First-principles data

* LaCu2Sn2 [P4/nmm], r2SCAN structure: LAK Sharvin conductance per unit area through the (001) plane 0.332 ×10¹⁵ S/m², Sharvin conductance per unit area through the (100) plane 0.478 ×10¹⁵ S/m², Sharvin conductance per unit area through the (110) plane 0.459 ×10¹⁵ S/m², Sharvin conductance per unit area through the (101) plane 0.466 ×10¹⁵ S/m², Sharvin conductance per unit area through the (111) plane 0.452 ×10¹⁵ S/m²
* MgAlSi [Pnma], relaxed using the r2SCAN functional, b the shortest axis and c the longest: HSE06 hybrid DFT Sharvin conductance per unit area through the (111) plane 0.562 ×10¹⁵ S/m²
* YAg [Pm-3m], r2SCAN structure: HSE06 hybrid DFT Sharvin conductance per unit area through the (001) plane 0.540 ×10¹⁵ S/m², Sharvin conductance per unit area through the (110) plane 0.600 ×10¹⁵ S/m², Sharvin conductance per unit area through the (111) plane 0.617 ×10¹⁵ S/m²
* antiperovskite Ni$_3$InN, structure optimized with r2SCAN: DFT (PBEsol) Sharvin conductance per unit area through the (001) plane 0.359 ×10¹⁵ S/m², Sharvin conductance per unit area through the (110) plane 0.375 ×10¹⁵ S/m², Sharvin conductance per unit area through the (111) plane 0.388 ×10¹⁵ S/m²